Ca and Sn co-doped wurtzite GaN (16.7% and 16.7% of cation sites, respectively), stress-free, one quasi-random Ga32Ca8Sn8N48 cell, uniform polarization reversal through the layered hexagonal structure by DFT (LDA) (remark: the same calculation in r2SCAN+rVV10 missed its lab check; real films switch at far lower fields) → intrinsic coercive field from max. dE/dP along the path, forward switching 29.5 MV/cm, ideal coercive field from the steepest point of the switching energy profile, backward 28.4 MV/cm
Ru(0001), with a quarter layer of O in hcp hollows (2×2), band of the torsion of CH3 bonded to three Ru (one mode per cell) at the reacting site after the step AlMe3 → AlMe2* + Me*, 1.0 nm² cell by DFT-PBEsol (remark: such values missed their lab check in r2SCAN+rVV10; the product may have lower forms) → harmonic frequency ω 364 1/cm
bixbyite In2O3 (space group Ia-3), F–Ga complex (F_{i}–Ga_{In}), charge 0, spin 1/2, on the In site with 6 O at a mean 2.18 Å, about C1 symmetry, nucleus: O with 1 Ga at 2.12 Å and 3 In at 2.16 to 2.21 Å, 2.49 Å from the atom with the most spin by r²SCAN on HSE06 geometries → ¹⁷O CQ -1.05 MHz, Voronoi atomic spin population ρ 0.130 electrons
bare AlN(10-10), Si atom (in Cl2HSi; bonded to H and 2 Cl, and to N of the surface) of reacted SiHCl3 (split into Cl2HSi (on Al and N) and Cl (on Al)), coverage 1.08 per nm² by r²SCAN ΔSCF on r²SCAN+rVV10 geometries (remark: its lab check passed, but had no case like this; other products may be lower) → binding energy Eb of the silicon 2p3/2 level with respect to the vacuum level of the surface without adsorbates (calibrated to one measured line) 107.55 eV
AlHF2 adsorbate on NiAl(100), Al-terminated by rev-vdW-DF2 → change in zero-point energy upon adsorption 0.02 eV, q_ads (Bader) -1.09 e, adsorption-induced work function change at a coverage of one adsorbate per 1.0 nm² 0.34 eV, highest adsorbate normal-mode frequency (harmonic approximation) 1891 1/cm
gas-phase protolysis Ni(CH2CHCH2)Cp + H2O2 → Ni(OOH)Cp + CH3CHCH2 by ωB97X-D3(BJ) → activation entropy ΔS‡ at 298 K and 1 bar (triplet pathway, relative to isolated reactants) -133.3 J/(mol K), ΔZPE‡ relative to separated reactants (triplet path) -11.7 kJ/mol
AbC BaC-stacked PtSSe on HfS2, with PtSSe ordered S-Pt-Se from the bottom, sites lettered from the bottom, anions in capitals, strained to a common lattice by HSE06-D3(BJ) on r²SCAN+rVV10 geometries (remark: not checked against measurements) → electrostatic potential jump from the vacuum below to the vacuum above 613.1 mV
three-pulse ALD cycle of NiCp(NO) then HI then H2 depositing Ni thermally on Ni(111), doses: 10 Pa for 2 s then 100 Pa for 10 s then 100 Pa for 10 s, with 5 s purges by a mean-field microkinetic model on optB88-vdW//rev-vdW-DF2 (worse than guessing on published processes) (remark: this model missed its lab check; the model has no sink for the precursor's carbon, so any that stays limits growth; no sign that the precursor is stable) → maximum deposition temperature within the ALD window, scanned from 50 to 400 °C 325 °C
parallel bilayer of CdI2-type ZnBr2 on SnS2 sliding from AbC AbC to AbC BcA stacking, sites lettered from the bottom, anions in capitals, strained to a common lattice by DFT (LDA) (remark: not checked against measurements) → in-plane lattice constant 3.633 Å, change in the electrostatic potential step (top vacuum minus bottom vacuum) -49.7 mV, 2D ferroelectric polarization (half the magnitude of the out-of-plane dipole change per area on switching) 0.220 pC/m, barrier to interlayer sliding from the AbC AbC stacking order 16.90 meV per unit cell, interlayer sliding barrier per area (AbC AbC start) 1.479 meV/Å², interlayer slip barrier from AbC BcA stacking 8.84 meV per unit cell
the reaction Si3H8* → SiH3SiHSiH3* + H* on Co/Si-terminated CoSi(100) precovered with 0.6 iPr-dad per nm², 1.56 nm² cell, iPr-dad: 1,4-diisopropyl-1,4-diazabutadiene by harmonic transition-state theory on optB88-vdW//rev-vdW-DF2 (remark: the same calculation in rev-vdW-DF2 missed its lab check on clean surfaces' barriers; an adsorbate has partly split; an adsorbed state may be short-lived; it may split as it lands) → log10 of the forward rate coefficient in s⁻¹ at 200 °C 10.3, log10 of the forward rate coefficient in s⁻¹ at 300 °C 10.9, log10 of the forward rate coefficient in s⁻¹ at 400 °C 11.3
clean 4H-SiC(11-20) surface, surface C atom (bonded to 3 Si, and to C of the adsorbate; level with the adsorbate-free surface's top heavy atom) beside reacted acetylacetone (enol) (split into C5H7O2 (on C and Si) and H (on C)), coverage 0.93 per nm² by r²SCAN+rVV10 (remark: other products may be lower) → smallest bonded C–Si distance 1.81 Å, longest C–Si bond length 1.90 Å, C–C bond length to the adsorbate 1.53 Å
single As_Si defect in the first atomic layer of Co/Si-terminated CoSi2(110) by rev-vdW-DF2 (remark: this method missed its lab check on pure metals) → formation energy of substitutional As at the Si site relative to AsH3(g) − 3/2 H2(g) and Si(s) -1.15 eV, ΔE_seg (this site minus the equivalent site at 3.8 Å depth) -1.14 eV
Ag (space group Fm-3m), in tension along [111], other stresses relaxed by DFT (r2SCAN) → spacing of the Ag-Ag neighbours stretched most by the load at 0% strain in tension 2.903 Å, spacing of the Ag-Ag neighbours stretched most by the load at 1% strain in tension 2.920 Å, spacing of the Ag-Ag neighbours stretched most by the load at 2.5% strain in tension 2.945 Å, spacing of the Ag-Ag neighbours stretched most by the load at 5% strain in tension 2.989 Å, spacing of the Ag-Ag neighbours stretched most by the load at 7.5% strain in tension 3.034 Å
outward H diffusion at the Si-terminated h-MoSi2(10-11) surface, the most weakly bound atom of an adsorbed layer of 9.8 H atoms/nm² (7 per cell), with the others left on the surface, from its most stable site 2.15 to 4.3 Å deep to that up to 2.15 Å deep by BEEF-vdW on rescaled rev-vdW-DF2 geometries (remark: not checked against measurements) → overall activation energy (no ZPE) 0.39 eV
As vacancy near the interface of Al0.25Ga0.75As strained in-plane to the GaAs(001) lattice, 7.8 Å into the Al0.25Ga0.75As from interface 2, at a site bonded to 1 Al + 3 Ga by hybrid DFT (HSE06) (remark: one site in one model; a metastable level; this method missed its lab check; includes rebonding) → optical (vertical) defect level for charge 0 → -1, referenced to the valence band edge of GaAs 0.94 eV, lattice relaxation energy following the vertical 0 → -1 transition 0.32 eV, optical (vertical) defect level for charge -1 → 0, referenced to the valence band edge of GaAs 0.08 eV, lattice relaxation energy following the vertical -1 → 0 transition 0.54 eV, configuration-coordinate difference ΔQ between the 0 and -1 charge states 12.3 amu^½ Å
GaAs (space group F-43m), Se on As's site at the Ga core of the 90° Shockley partial, Burgers vector 1/6⟨112⟩, line along ⟨110⟩, glide plane (111), core structure: glide set, with the double-period reconstruction, one defect per 16.0 Å of line by HSE06 on r²SCAN geometries (remark: not checked against measurements) → lowest-formation-energy charge state in the dislocation core, EF at midgap 1 e, equilibrium charge state q in the bulk for EF = E_VBM + Eg/2 1 e
NbN (space group P-6m2), Bi diffusion via vacancies, on N's site, paired with a vacancy of N by optB86b-vdW on r²SCAN geometries (remark: not checked against measurements) → solute–vacancy binding energy (positive = attractive) 0.53 eV
YCoSi2 (space group Cmcm) by LAK (remark: not checked against measurements) → areal ballistic conductance for transport normal to the (111) plane 0.684 ×10¹⁵ S/m², orientation-averaged ballistic conductance per unit area 0.584 ×10¹⁵ S/m²
short-circuited TiN(111)/ZrO2(001)/TiN(111) capacitor with a polar Pca2_1 film and Ti-terminated electrodes, 8 cation planes thick, rock-salt TiN strained to fit the film, abrupt single-domain model, polarization counted from cubic fluorite, with 1/2 O removed and 1/2 F added for each outermost cation at its top interface, polarized toward the top interface, at the interface that the polarization points toward by r²SCAN+rVV10 (remark: not checked against measurements; the film reconstructed here) → maximum O–cation rumpling at the film's termination (positive for O outward) 1.41 Å
O vacancy with added OH near the interface of nitrided SiO2 on the polar faces of 4H-SiC, 0.9 Å into the amorphous SiO2 from interface 1, the Si face, (0001), of 4H-SiC against nitrided SiO2 by hybrid DFT (HSE06) (remark: one site in one model; a lower structure may be missing; not checked against measurements) → binding energy with respect to a gas-phase OH radical, positive when bound, with charge q = +1 before and after 6.32 eV, binding energy with respect to a gas-phase OH radical, positive when bound, with charge q = 0 before and after 3.12 eV, binding energy (positive if bound) relative to a free OH radical (Fermi level at the VBM of 4H-SiC) 5.86 eV, binding energy (positive if bound) relative to a free OH radical (Fermi level at mid-gap of 4H-SiC) 4.79 eV, binding energy (positive if bound) relative to a free OH radical (Fermi level at the CBM of 4H-SiC) 3.39 eV
rutile SnO2 (space group P42/mnm), Mn-on-Sn substitution (Mn_{Sn}), net spin 4 μB at charge +1 and 3 μB at charge 0 by hybrid DFT (HSE06) (remark: the carrier changes its orbital on the way; such barriers missed their lab check, and real ones can be far lower) → classical thermal barrier for electron capture from the 1D configuration-coordinate model, starting charge state +1 0.44 eV
wurtzite GaN (space group P63mc), Mn–As complex (Mn_{Ga}–As_{N}), charge 0, spin 2, about C3v symmetry, nucleus: Mn with 3 N at 1.99 to 2.00 Å and 1 As at 2.31 Å, part of the defect and with the most spin by DD-PBE0 on HSE06 geometries (remark: not checked against measurements) → ⁵⁵Mn quadrupole coupling constant CQ 124 MHz
baddeleyite-type HfO2, Ti–Si complex (Ti_{Hf}–Si_{Hf}), charge -1, spin 1/2, about C1 symmetry, nucleus: Hf with 7 O at 2.05 to 2.25 Å, 3.33 Å from the atom with the most spin by DD-PBE0 on HSE06 geometries (remark: hardly checked against measurements for such a metal; the isotropic part lacks core polarization) → A_iso(¹⁷⁷Hf) 10.9 MHz, dipolar ¹⁷⁷Hf hyperfine coupling constant T (A∥ = a_iso + 2T) -0.28 MHz
α-cristobalite SiO2(101) surface with 4.9 single silanol groups/nm², reaction B-O-H* + InMe3 → B-O-InMe2* + CH4 (next cycle's ligand exchange; following O-H* + BCl3 → O-BCl2* + HCl and then O-BCl2* + H2O → O-BCl(OH)* + HCl and then O-BCl(OH)* + H2O → O-B(OH)2* + HCl; the grafted B is bonded to one O of the surface), 1.63 nm² cell by RPBE//r²SCAN+rVV10 (remark: not checked against measurements; other bonds change too) → reaction energy from separated reactants to separated products -1.01 eV, relative energy of the adsorbed product state before desorption (separated reactants = 0) -0.90 eV, ΔE_des (gaseous product) -0.11 eV